Computed values

DFT-r2SCAN predicts that AlO₆Ta₂ [P4₂/mnm, No. 136] has a lowest zone-center optical phonon frequency of 85 cm^-1. r2SCAN+rVV10 gives Ca₃Mg₄O₂₄Si₈Sr [P2, No. 3] a lowest zone-center optical phonon frequency of 88 cm^-1 and a highest Γ-point phonon frequency including LO–TO splitting of 1156 cm^-1. r2SCAN+rVV10 predicts that La3AlO6 [Cmc21] has a lowest zone-center optical phonon frequency of 66 cm^-1 and a highest Γ-point phonon frequency including LO–TO splitting of 765 cm^-1. DFT-r2SCAN predicts that tetragonal chalcocite (Cu₂S) has a lowest zone-center optical phonon frequency of 51 cm^-1 and an ω_max(Γ) without LO-TO splitting of 324 cm^-1. r2SCAN+rVV10 predicts that chalcopyrite AgGaTe₂ has a lowest zone-center optical phonon frequency of 28 cm^-1, a highest Γ-point phonon frequency including LO–TO splitting of 217 cm^-1 and a mean wavenumber of the polar vibrational modes of 168 cm^-1. r2SCAN+U gives fresnoite-type Ba₂O₈Si₂V a lowest zone-center optical phonon frequency of 49 cm^-1. DFT-r2SCAN predicts that O₁₁Sr₄V₄ [C2/m, No. 12] has a lowest zone-center optical phonon frequency of -115 cm^-1. r2SCAN+rVV10 predicts that wurtzite TeZn has a lowest zone-center optical phonon frequency of 41 cm^-1, a highest Γ-point phonon frequency including LO–TO splitting of 209 cm^-1 and a polar coupling factor 1/ε(∞) − 1/ε(0) of 0.0307.